r2SCAN gives SrAgGa₂Ge (Imm2) a number of electrons in occupied 4s states per Ge atom of 1.4, an occupied Ge 4s band centre relative to E_F of -8.84 eV, a number of electrons in occupied 4p states per Ge atom of 3.3 and an occupied Ge 4p band centre relative to E_F of -3.00 eV.